DFT results

r²SCAN gives nitrogen replacing oxygen in hafnium dioxide [Pca2₁] (at the O site with 3 Hf neighbors (average distance 2.10 Å), spin moment 1 μB in the +2 charge state and 0 μB in the +1 charge state, with the +1 charge state in a metastable structure) (remark: such energies were too low in their lab check) an E_em for electron capture at q = +2 (vertical, if radiative) of 2.47 eV, a vertical optical ionization energy, electron to the conduction band, initial charge state +1 of 4.79 eV, an E_em^vert (h⁺ capture, initial q = +1) of 0.15 eV and a vertical photoionization energy for hole emission from charge state +2 of 2.47 eV.